First-principles data

Si adlayer on the Mo(110) surface, 1.12 nm² cell | r²SCAN+rVV10//rev-vdW-DF2 | average formation energy per adsorbate at a coverage of 16.9 nm⁻², relative to gas-phase SiH4 and H2: -0.79 eV
gaseous WF2(NH2)⁻, triplet, anion of: amidodifluorotungsten | ωB97X-D3(BJ) | center-to-ligand W-F separation: 1.924 Å | R_W–N: 1.952 Å | F-W-F bond angle: 118 deg | F–W–N angle: 121 deg
gaseous In(O2CH)2, name: bis(formato)indium | PBE0-D3(BJ)//ωB97X-D3(BJ) (remark: not checked against measurements) | first vertical ionization energy: 8.59 eV | adiabatic ionization energy: 7.49 eV | vertical EA: 1.97 eV | electron affinity (adiabatic): 2.80 eV | negative-ion vertical detachment energy: 3.44 eV
monoclinic HfO2 in P21/c, vacancy of Hf next to interstitial H, charge -1, at a 3-fold site of O, C1 symmetry | PBEsol at r²SCAN's lattice (remark: the structure may be metastable in r2SCAN; the structure changed as it relaxed) | bond length r(H–O) in the defect centre: 0.986 Å | H···O distance from the defect H atom to the nearest acceptor it points toward: 2.208 Å | length of the defect's O-O bond: 1.457 Å
La2Sn5 in Cmmm, orthorhombic, r2SCAN structure, axes a < c < b | hybrid DFT (HSE06) | ⟨v_F⟩: 7.26 ×10⁵ m/s
magnesium interstitial in amorphous Ti42C17N41, relaxed from the largest voids, mean over sites | RPBE on r²SCAN geometries (remark: the same calculation in r2SCAN missed its lab check; a learned potential made the glass; single hops understate the barrier to diffusion) | min E_m (single hop): 0.85 eV | saddle-point energy of the lowest-barrier hop relative to bulk Mg: 0.39 eV
an adlayer of RuCp on Ru(10-11), 0.93 nm² cell | r²SCAN+rVV10//rev-vdW-DF2 (remark: not checked against measurements) | mean formation energy per adsorbate at 1.1 per nm², against Ru(s), CH4(g) and H2(g): 4.79 eV | mean formation energy per adsorbate at 2.2 per nm², against Ru(s), CH4(g) and H2(g): 4.86 eV | mean formation energy per adsorbate at 3.2 per nm², against Ru(s), CH4(g) and H2(g): 4.93 eV | mean formation energy per adsorbate at 4.3 per nm², against Ru(s), CH4(g) and H2(g): 5.50 eV
fragmentation of adsorbed SiH3SiH into SiH3 and SiH adspecies on Si-terminated Mo3Si(110) | r²SCAN+rVV10//rev-vdW-DF2 (remark: not checked against measurements; an adsorbate has partly split) | energy change of the surface reaction, each species adsorbed on its own: -0.20 eV